1. L12 Pt3Zr (Pm-3m), (001) biaxial strain, ε∥ = +1.5%, ε⊥ = 0: DFT (r2SCAN) calculated electronic band gap 0.0 eV
2. Ti2ScN3 (Immm): DFT-LDA calculated electronic band gap 0.0 eV
3. ordered GaSb0.75P0.25 (P-43m), -4.5% [111] uniaxial strain, lateral dimensions fixed: hybrid DFT (HSE06) (remark: doubtful) calculated electronic band gap 0.3 eV
4. Lu2CN2O2 (P63/mmc): hybrid DFT (HSE06) calculated electronic band gap 5.2 eV
5. Ag3Zr2 (P4/nmm), (100) biaxial strain, ε∥ = +2%, ε⊥ = 0: hybrid DFT (HSE06) calculated electronic band gap 0.0 eV
6. Co3Ni2Cu (P4/mmm): PBEsol+DMFT calculated electronic band gap 0.0 eV
7. BaSrLaRuO6 (R3), +3% uniaxial strain along [11-20], other dimensions held: DFT (PBEsol) (remark: not the ground state) calculated electronic band gap 0.2 eV
8. Pt2Cs3FrH4 (Amm2): hybrid DFT (HSE06) calculated electronic band gap 2.2 eV